Compound & Space group & System & Functional & Remark & Result \\
\hline
TiN & Fm-3m & B step (close-packed, with a triangular microfacet) on the N-ended (111) surface, unreconstructed, one layer high, from the vicinal (221) surface with terraces 8.6 Å wide, lowest-energy edge termination in PBEsol at midway chemical potentials, whose least coordinated atom is N with 3 neighbours, with 0.67 fewer N atoms per period than the crystal and its terraces would have & LDA on rescaled PBEsol geometries & the same calculation in r2SCAN+rVV10 missed its lab check; the unreconstructed terrace may be unstable against steps & E$_{step}$ per period (μ halfway between the pure-element limits) -644 meV; step formation energy β per unit length (chemical potentials halfway between the elemental limits) -217.9 meV/Å; formation energy per step period at the chemical potential of elemental titanium -2096 meV; formation energy per step period at the chemical potential of elemental nitrogen 808 meV \\
wurtzite InN & - & P on the N site (PN), neutral, averaged over directions & HSE06 (partly with r2SCAN force constants) + T-matrix and Boltzmann transport & the same calculation in r2SCAN missed its lab check & lattice thermal conductivity at 300 K for a defect concentration of 1 × 10¹⁷ cm⁻³ 132 W/(m K); lattice thermal conductivity at 300 K for a defect concentration of 1 × 10¹⁸ cm⁻³ 131 W/(m K); k$_{L}$ (300 K, defect conc. 1e19 cm⁻³) 119 W/(m K); lattice thermal conductivity at 300 K for a defect concentration of 1 × 10²⁰ cm⁻³ 77.1 W/(m K); phonon thermal conductivity at 300 K and a defect density of 1 × 10²¹ cm⁻³ 33.0 W/(m K) \\
amorphous indium gallium zinc oxide with an atomic ratio of In:Ga:Zn = 2:2:1 & - & Ga atom (bonded to 6 O at 1.90 to 2.13 Å), defect-free, quenched sample 8 & r2SCAN with semicore states & such values missed their lab check; a learned potential made the glass & C_Q(⁷¹Ga) -16.7 MHz \\
corundum (Al$_{2}$O$_{3}$) & - & Cr on the Al site (CrAl), neutral, 3 unpaired electrons, 1e20 defects/cm³ & r2SCAN + T-matrix and Boltzmann transport & this method missed its lab check; leaves out scattering by the defect's spin or reorientation & average defect scattering rate of 2 THz phonons from mass contrast alone 0.066 ns⁻¹; average defect scattering rate of 3 THz phonons from mass contrast alone 0.40 ns⁻¹; average defect scattering rate of 4 THz phonons from mass contrast alone 1.7 ns⁻¹; average defect scattering rate of 6 THz phonons from mass contrast alone 25 ns⁻¹; average defect scattering rate of 8 THz phonons from mass contrast alone 63 ns⁻¹; average defect scattering rate of 12 THz phonons from mass contrast alone 31 ns⁻¹ \\
Br adatoms on the Al-terminated (110) surface of γ-TiAl & - & 1.37 nm² cell & r2SCAN+rVV10//rev-vdW-DF2 & not checked against measurements; the surface itself rearranges; the slab's lower magnetic state isn't used & adlayer formation energy per adsorbate at 4.4/nm², with gas-phase Br$_{2}$ as the reference state -2.03 eV; adlayer formation energy per adsorbate at 5.8/nm², with gas-phase Br$_{2}$ as the reference state -2.03 eV; adlayer formation energy per adsorbate at 7.3/nm², with gas-phase Br$_{2}$ as the reference state -2.02 eV \\
monoclinic HfO$_{2}$ & P2$_{1}$/c, no. 14 & F in an interstitial position paired with H in an interstitial position (F$_{i}$–H$_{i}$), net spin 1 μB at charge -1 and 0 μB at charge -2, in a metastable form at charge -2 & r2SCAN & one charge is never the lowest (negative U); the pair isn't bound at some charges; one charge would lose its carrier to a band; from an extrapolated curve; such barriers missed their lab check, and real ones can be far lower & Marcus-theory energy barrier to electron capture, initial charge -1 0.32 eV \\
a-Si$_{3}$N$_{4}$ with 4.3 NH$_{2}$/nm² and 4.3 NH/nm² & - & full inhibitor layer of ethanethiol (bound by EtSH + NH2* → C2H5S* + NH3), 1.16 nm² cell, 3.4 molecules per nm² & HSE06-D3(BJ)//r2SCAN+rVV10 & r2SCAN+rVV10 missed its lab check on layers' densities and losses; one patch of a glass that a learned potential made; the slab has a lower form; this layer may not form & average reaction energy per molecule -0.34 eV; re-adsorption reaction energy of the least strongly bound molecule -0.27 eV \\
CHC(O)O* fragmentation step giving CO$_{2}$* + CH* on an Cu(111) slab & - & - & harmonic transition-state theory on r2SCAN+rVV10//rev-vdW-DF2 & the same calculation in rev-vdW-DF2 missed its lab check on barriers & log10 k$_{fwd}$ (s⁻¹) at 200 °C 4.5; log10 k$_{fwd}$ (s⁻¹) at 300 °C 6.1; log10 k$_{fwd}$ (s⁻¹) at 400 °C 7.2; log10 of the reverse rate coefficient in s⁻¹ per surface site at 300 °C, for unit coverages of the reacting species 6.0 \\
In$_{2}$O$_{3}$ with an amorphous structure & - & O atom (bonded to 3 In; 3.85 Å from the defect) at an O vacancy (charge 0; the missing O was bonded to 4 In; nearest metals In at 1.8 Å, In at 2.0 Å, In at 2.6 Å, In at 3.0 Å and In at 3.7 Å) & r2SCAN & not checked against measurements; a learned potential made the glass; it may ionize in a larger cell; with the core hole its sign may differ & initial-state ΔBE(O 1s) vs. the O mean in the defect-free film 0.17 eV; initial-state O 1s core-level shift (CLS) from the same atom's binding energy in the pristine structure 0.11 eV \\
gaseous As(tBu)Cl2 & - & name: (tert-butyl)dichloroarsine & ωB97X-D3(BJ) & - & distance between the central As atom and a coordinating C atom 1.974 Å; distance between the central As atom and a coordinating Cl atom 2.175 Å; θ(C–As–Cl) 99 degrees; Cl-As-Cl bond angle 99 degrees \\
amorphous solid Al$_{3}$Lu & - & melt-quenched, atoms at rest & LDA + Kubo-Greenwood on PBEsol geometries & the same calculation in r2SCAN missed its lab check on glasses; a learned potential made the glass & residual resistivity 106 μΩ cm \\
the reaction AlCl2F* → AlClF* + Cl* on Al/Rh-terminated RhAl(110) & - & - & harmonic transition-state theory on RPBE//rev-vdW-DF2 & the saddle has no imaginary mode on a rigid slab & log10 k$_{fwd}$ (s⁻¹) at 200 °C 10.7; log10 k$_{fwd}$ (s⁻¹) at 300 °C 11.1; log10 k$_{fwd}$ (s⁻¹) at 400 °C 11.4; log10 of the reverse rate coefficient in s⁻¹ per surface site at 300 °C, for unit coverages of the reacting species 10.2; log₁₀ of the surface reaction probability per collision from the gas phase at 300 °C 0.0 \\
antimony-doped SiGe (F-43m) with a dopant concentration of 2.2×10²⁰ atoms/cm³ (0.926% of the germanium replaced) & - & ordered alloy, periodic array of neutral dopants, at the undoped r2SCAN lattice, no spin-orbit coupling & TASK on r2SCAN geometries & the same calculation in HSE06 missed its lab check & theoretical Δ(E$_{C}$ − E$_{V}$) on doping for the host-like band edges -0.016 eV \\
Ca-doped m-HfO$_{2}$ (P21/c), 3.12 cat% Ca, with 1.56% compensating O vacancies & - & stress-free, one quasi-random Hf31CaO63 cell & PBEsol & - & average low-frequency dielectric constant at constant strain 18.0; ε$_{min}$^S (static, smallest principal value) 15.0; intermediate principal clamped static permittivity ε^S 18.8; largest principal low-frequency dielectric constant, clamped (fixed strain) 20.3 \\
a-SiO$_{2}$ with a surface OH coverage of 4.1 per nm² & - & tricarbonyl(trimethylenemethane)ruthenium adsorbed on a full inhibitor layer of 2,2,6,6-tetramethyl-3,5-heptanedione (enol) (bound by Hthd + OH* → C11H19O2* + H2O; 1.4 per nm²), 1.45 nm² cell & transition-state theory on optB88-vdW//r2SCAN+rVV10 & not checked against measurements; one patch of a glass that a learned potential made; the reference layer relaxed to a lower form; the slab has a lower form; with estimated vibrations & log10[k$_{des}$,mol (s⁻¹)] at 150 °C 9.9; log10[k$_{des}$,mol (s⁻¹)] at 250 °C 11.4; log10[k$_{des}$,mol (s⁻¹)] at 350 °C 12.4 \\
amorphous indium gallium zinc oxide with an atomic ratio of In:Ga:Zn = 5:1:6 & - & Zn atom (bonded to 4 O; 2.70 Å from the defect) at interstitial H (charge -1; as a hydroxyl; nearest metals In at 2.6 Å, Zn at 2.6 Å, In at 2.7 Å, Zn at 2.7 Å and In at 2.8 Å) & LAK on r2SCAN geometries & such values missed their lab check; a learned potential made the glass; the structure isn't a minimum in HSE06; it may ionize in a larger cell; metals trap two of the electrons, and in HSE06 such forms are almost never as stable as charge +1 & zinc-67 quadrupolar coupling C_Q 40.5 MHz \\
layer-ordered wurtzite AlN with B on 16.7% of cation sites, filling one basal plane after the next adjacent one & - & stress-free, Al40B8N48 cell, single domain & LDA & not checked against measurements & elastic tensor component C$_{11}$ 359 GPa; elastic tensor component C$_{12}$ 125 GPa; elastic tensor component C$_{13}$ 116 GPa; elastic tensor component C$_{33}$ 387 GPa; elastic tensor component C$_{44}$ 113 GPa \\
W(CO)$_{4}$* dissociation to W(CO)$_{3}$* + CO* on Si-terminated WSi$_{2}$(112) (tetragonal phase) & - & - & r2SCAN+rVV10//rev-vdW-DF2 & this method puts whole depositions too far uphill & reaction energy relative to isolated adsorbed species, without coadsorbate interactions -0.13 eV \\
SiBr$_{2}$I$_{2}$(a) → SiBrI$_{2}$(a) + Br(a) step on the C49-TiSi$_{2}$(021) slab terminated by Si (bulk cell with a < c < b) & - & - & harmonic transition-state theory on rev-vdW-DF2 & this method missed its lab check on barriers; the path may rise further; only an estimate, as no saddle converged & log10 k$_{fwd}$ (s⁻¹) at 200 °C 13.0; log10 k$_{fwd}$ (s⁻¹) at 300 °C 13.1; log10 k$_{fwd}$ (s⁻¹) at 400 °C 13.1; log₁₀ of the surface reaction probability per collision from the gas phase at 300 °C -0.3 \\
amorphous InGaZnO$_{4}$ surface with 6.9 OH nm⁻² & - & etch step *Ga + *OH + HCl(g) → *Ga-Cl + H2O(g) (HCl turning OH into H2O, with its Cl going to Ga), 1.16 nm² cell & RPBE//r2SCAN+rVV10 & not checked against measurements; no saddle was found; one patch of a glass that a learned potential made; the barrier from the intact adsorbed state is unknown; the surface is metastable, as it has a lower form & largest cumulative energy rise from any state to a later one on the reaction and desorption pathway 0.01 eV \\
amorphous Ga2O3 & - & O atom (neighbours Ga at 1.84 Å (which has 4 O), Ga at 1.95 Å (5 O), Ga at 1.99 Å (6 O)), defect-free, quenched sample 1, 1 eV broadening, energy scale calibrated to ZnO's measured peak & r2SCAN with half a core hole & not checked against measurements; a learned potential made the glass & oxygen K-edge photoabsorption cross section at peak 1 of 2 0.97 Mb; cross section at the 2nd of 2 maxima in the O K-edge NEXAFS 1.28 Mb \\
Na-doped wurtzite Zn$_{0.67}$Mg$_{0.33}$O with 4.17% cation substitution and compensating O vacancies on 2.08% of O sites & - & stress-free, one quasi-random Zn30Mg16Na2O47 cell & r2SCAN+rVV10 & - & average Born effective charge of Zn perpendicular to the c axis 1.98 e; mean BEC of Zn along c 2.04 e; average Born effective charge of Mg perpendicular to the c axis 1.88 e; mean BEC of Mg along c 1.94 e; average Born effective charge of Na perpendicular to the c axis 1.03 e; mean BEC of Na along c 1.06 e \\
the reaction Al(CH3CH(CH2)CH3)2* + TiBr4* → Al(CH3CH(CH2)CH3)2Br* + TiBr3* on Al-terminated Al3Ti(110) & - & - & harmonic transition-state theory on RPBE//rev-vdW-DF2 & the program warned about an electronic state; close to its periodic image, so may depend on the cell's size; further bonds break past the saddle & log10 of the forward rate constant in s⁻¹ at 200 °C, per site at unit coverages 2.7; log10 of the forward rate constant in s⁻¹ at 300 °C, per site at unit coverages 4.3; log10 of the forward rate constant in s⁻¹ at 400 °C, per site at unit coverages 5.4; log10 of the reverse rate coefficient in s⁻¹ per surface site at 300 °C, for unit coverages of the reacting species 6.9 \\
zinc blende SiC & - & As on the Si site (AsSi), charge +1 & HSE06 (partly with r2SCAN force constants) + T-matrix & not checked against measurements; the defect's scattering is probably a little low; a weak resonance can come from the cell's size & resonance frequency for phonon scattering 6.4 THz \\
Se on Zr's site in free-standing monolayer 1T-ZrSe2 & - & - & dielectric-dependent range-separated hybrid r2SCAN & the defect holds the carrier little better than the perfect sheet does; such values missed their lab check & transition level ε(0/2+) measured from the VBM -0.09 eV; transition level ε(0/2+) measured down from the CBM 1.91 eV; absolute (+2/0) transition level (vacuum level = 0) -6.58 eV \\
solid Sb4O6 (SMILES [O]1[Sb]2[O][Sb]3[O][Sb]1[O][Sb]([O]2)[O]3) & - & molecular crystal, space group Fd-3m, 2 formula units per primitive cell & rev-vdW-DF2 & this method missed its lab check on differences between like compounds; melting and decomposition are ignored; this functional's sublimation energies depend on the pseudopotentials & common logarithm of the equilibrium vapor pressure in Pa at 25 °C -21.8; common logarithm of the equilibrium vapor pressure in Pa at 550 °C 1.6; common logarithm of the equilibrium vapor pressure in Pa at 600 °C 2.3; common logarithm of the equilibrium vapor pressure in Pa at 650 °C 2.9; sublimation temperature at 1 Torr vapor pressure 862 K \\
hexagonal BN & - & Na in an interstitial position (Na$_{i}$) & r2SCAN+rVV10 & - & Bader charge of the Na atom in charge state +1 0.85 e \\
monoclinic HfO2(010) between Pt(111) electrodes & - & O atom (bonded to 2 Hf at 2.00 to 2.06 Å and 1 Pt at 2.07 Å; 2.0 Å into the monoclinic HfO2(010) from the electrode's outer plane) in a stack & r2SCAN & one small model of the interface & ground-state net Bader charge on the oxygen atom -1.20 e; electron gain on the core-hole atom in bands within about 1 eV of the Fermi level 0.00 \\
product complex of the gas-phase silylation Al(CH3CH(CH3)O)(CH3)2 + SiH4 → Al(SiH3)(CH3)2 + CH3CH(CH3)OH & - & singlet & r2SCAN-D4//ωB97X-D3(BJ) & not checked against measurements & ΔH(298 K) relative to separated reactants 46.1 kJ/mol \\
Ge(001)-(2×1)-H surface with the in-plane lattice strained +1.5% from its unstrained value & - & reaction H* + H* → H2(g) (recombinative desorption) at neighbouring atoms of two dimers in one row (Ge-H and Ge-H), 2.64 nm² cell & r2SCAN+rVV10 & - & TS distance between the two H atoms that become bonded 0.95 Å; R(Ge-H) in the transition-state geometry, shorter of the two bonds broken 1.93 Å; R(Ge-H) in the transition-state geometry, longer of the two bonds broken 1.93 Å; lower bound on the imaginary frequency of the transition state 268 1/cm \\
gaseous SiMe3(nPr) & - & name: trimethyl(propyl)silane & ωB97M-V//ωB97X-D3(BJ) & - & proportion of C 2p character in the vertically ionised molecular orbital 71 %; proportion of Si 3p character in the vertically ionised molecular orbital 14 %; proportion of H 1s character in the vertically ionised molecular orbital 11 %; RMS radius of the vertically ionized orbital 2.0 Å \\
gas-phase electron-impact dissociative ionization e + HN$_{3}$ → NNN⁺ + H + 2e & - & parent molecule: hydrazoic acid & CCSD(T)//ωB97X-D3(BJ) & - & E$_{th}$ (thermochemical, 0 K) 14.80 eV \\